First-principles data

Calculations on a neutral Mg vacancy in MgIn2HfO6 (R3) (40-atom cell) with r²SCAN yield a mean outward NN displacement Δr around the defect of 0.178 Å and a maximum host-atom displacement of 0.237 Å.
Calculations on the point defect $\mathrm{Sn_{As}}$ in monoclinic As2 Sr3 (C2/m) (substitution level 1/14) with r2SCAN+rVV10 yield a calculated maximum gap around the Fermi energy of 0.203 eV and a calculated E$_{LUMO}$ − E$_{HOMO}$ of 0.048 eV.
Calculations on hexagonal Fe2 Ge1 (P$\bar{6}$2m) with PET-OMat-S (machine-learned potential) (remark: without LO-TO splitting) yield a maximum zone-center phonon frequency (no LO-TO splitting) of 296 cm^-1.
With HSE, we obtain for the (10-10) surface of InAl2P2As (P63mc) (10.4 Å film) a calculated direct band gap of 1.619 eV.
Calculations on the neutral point defect $\mathrm{v_{P}}$ in rhombohedral Ba1 Br1 P1 Sr1 (R3m) (supercell size: 28 atoms) with HSE yield a calculated maximum gap around the Fermi energy of 0.873 eV, a total magnetization of the cell of 1 Bohr magnetons and a max. atomic spin moment m$_s$ of 0.017 Bohr magnetons.
Calculations on tetragonal Ca1 Cu2 Ge1 S4(100) (I$\bar{4}$2m) (slab thickness = 8.7 Å) with HSE yield a CBM depth below vacuum of 3.58 eV.
With HSE, we obtain for the point defect $\mathrm{Pt_{Ga}}$ in chalcopyrite CuGaTe$_2$ (substitution level 1/8) (remark: doubtful) a substitution energy of 1.80 eV.
Calculations on orthorhombic B2 Ir3 (Fdd2) with r²SCAN yield a cell parameter a of 10.11 Å, a cell parameter along the b axis of 12.09 Å, a unit-cell parameter c of 3.887 Å, a mass per unit volume of 16.73 g/cm^3, a mean nearest-neighbour distance of 2.130 Å and a minimum distance between any two atoms of 2.125 Å.
Calculations on monoclinic Ga1 In5 P4 Sb2 (Cm) with HSE yield a calculated maximum gap around the Fermi energy of 0.271 eV and a calculated E$_{LUMO}$ − E$_{HOMO}$ of 0.271 eV.
With GGA-PBEsol, we obtain for the point defect $\mathrm{H_{O}}$ in delafossite LaCuO$_2$ (substitution level 1/16) (remark: doubtful) a total magnetization of the cell of 0.333 Bohr magnetons and a max. atomic spin moment m$_s$ of 0.011 Bohr magnetons.
With GGA-PBEsol, we obtain for tetragonal Co2 Pd1 Si2(100) (P4/mbm) (slab thickness = 9.9 Å) a surface energy σ of 2.49 J/m^2.
Calculations on the (11-20) surface of TiNbMo4Ru2 (R-3m) (6.6 Å film) with GGA-PBEsol yield a calculated bandgap energy of 0.00 eV.